SeS (space group P1), P1 chemical order, 33% hetero-pairs by PBEsol+D3 => ΔE relative to the C2 ordered structure (100% unlike pairs) -30.75 meV/atom
ZrGeSi2O8 (space group C2), C2 chemical order, 50% hetero-pairs by DFT (PBEsol) => ΔE relative to the C2 ordered structure (100% unlike pairs) -1.293 meV/atom
ZrGe2SiO8 (space group P1) by DFT (PBEsol) => ΔE relative to the C2 ordered structure (100% unlike pairs) -2.621 meV/atom
YScSi2O7 (space group C2/m), C2 order with 67% unlike pairs by DFT (PBE) => ΔE relative to the C2 ordered structure (100% unlike pairs) 0.640 meV/atom
ZnCdV2O7 (space group C2), C2 order with 33% unlike pairs by PET-OMAD-S (machine-learned potential) (remark: doubtful) => ΔE relative to the C2 ordered structure (100% unlike pairs) 12.35 meV/atom
Na2BiSbO4 (space group C2), C2 chemical order, 67% hetero-pairs by RPBE+D3 (remark: doubtful: it includes the strain energy of another functional's geometry) => ΔE relative to the C2 ordered structure (100% unlike pairs) 3.819 meV/atom
TeSe (space group P1), P1 order with 33% unlike pairs by DFT (PBE) (remark: doubtful: it includes the strain energy of another functional's geometry) => ΔE relative to the C2 ordered structure (100% unlike pairs) 25.77 meV/atom